Simulation summary

decomposition of adsorbed Rh(Me-amd)(CO)$_{2}$ into Rh(CH$_{3}$NC(CH$_{3}$)NCH$_{2}$)(CO)$_{2}$* plus H* on rhodium ((111) facet) preloaded with 11.4 Al per square nanometre, 1.57 nm² cell, Me-amd: N,N'-dimethylacetamidinate by r2SCAN+rVV10//rev-vdW-DF2 (remark: the same calculation in rev-vdW-DF2 missed its lab check on clean surfaces' barriers; the layer has a lower arrangement that the search missed; the surface itself rearranges; the search may have missed a lower arrangement of the layer; the slab's lower magnetic state isn't used; it binds differently on the clean surface) → energy of the transition state less that on the clean surface, both relative to the gas 0.15 eV
bond scission H$_{2}$O* → OH* + H* on Mo(110) bearing 1.1 coadsorbed toluene per nm², supercell area of 1.75 nm² by r2SCAN+rVV10//rev-vdW-DF2 (remark: the same calculation in rev-vdW-DF2 missed its lab check on clean surfaces' barriers; the clean surface's cell may differ in width) → energy of the transition state less that on the clean surface, both relative to the gas 0.08 eV
reaction Ru(hfac)2(CO)2* → Ru(hfac)2(CO)* + CO* on Ru(0001) precovered with 13.2 Al per nm², 1.59 nm² cell, hfac: hexafluoroacetylacetonate by optB88-vdW//rev-vdW-DF2 (remark: the same calculation in rev-vdW-DF2 missed its lab check on clean surfaces' barriers; the surface itself rearranges; the search may have missed a lower arrangement of the layer; it binds differently on the clean surface) → energy of the transition state less that on the clean surface, both relative to the gas 0.33 eV
SiHCl$_{3}$* → SiCl$_{3}$* + H* step on Ni/Si-terminated NiSi(111) carrying 1.9 preadsorbed acetylacetonate (acac) ligands per nm², 1.54 nm² cell, acac: acetylacetonate by RPBE//rev-vdW-DF2 (remark: the clean surface's cell may differ in width) → energy of the transition state less that on the clean surface, both relative to the gas 0.50 eV
reaction HCOOH* → HCO* + OH* on Ir(111) precovered with 1.9 (Cp) per nm², supercell area of 1.61 nm² by r2SCAN+rVV10//rev-vdW-DF2 (remark: the same calculation in rev-vdW-DF2 missed its lab check on clean surfaces' barriers; the layer has a lower arrangement that the search missed; the clean surface's cell may differ in width) → energy of the transition state less that on the clean surface, both relative to the gas 0.05 eV
the reaction Pt(CH3)2(CO)2* → Pt(CH2)(CH3)(CO)2* + H* on Si-terminated PtSi(011) (axes b < a < c) precovered with 17.7 Pt per nm², 1.58 nm² cell by RPBE//rev-vdW-DF2 (remark: the surface itself rearranges; only an estimate, as no saddle converged; the clean surface's value is doubtful; it binds differently on the clean surface) → energy of the transition state less that on the clean surface, both relative to the gas -0.81 eV
elementary step SiH$_{2}$I$_{2}$* → SiH$_{2}$I* + I* on the Co/Si-terminated CoSi(100) surface precovered by 1.3 iPr-amd nm⁻², 1.56 nm² cell, iPr-amd: N,N'-diisopropylacetamidinate by rev-vdW-DF2 (remark: this method missed its lab check on clean surfaces' barriers; the clean surface's cell may differ in width) → energy of the transition state less that on the clean surface, both relative to the gas 0.92 eV
I loss from SiH$_{2}$I$_{2}$* to form SiH$_{2}$I* and I* on the Si-terminated (111) facet of C54-type TiSi$_{2}$ already bearing 15.4 F adatoms per nm², supercell area of 1.36 nm² by r2SCAN+rVV10//rev-vdW-DF2 (remark: the same calculation in rev-vdW-DF2 missed its lab check on clean surfaces' barriers; the layer has a lower arrangement that the search missed; the surface itself rearranges; counts from the reactant's rearranged layer; the top may be too high, as its layer is in a higher form than the reactant's; may include a further rebuilding of the surface; it binds differently on the clean surface) → energy of the transition state less that on the clean surface, both relative to the gas 2.31 eV